Formula; Space group; Functional; Remark; Energy of mixing from LaGaN2 and YGaN2 in the P3121 structure [meV/atom]
LaY2Ga3N6; C2, No. 5; vdW-DF; doubtful: it includes the strain energy of another functional's geometry; -3.414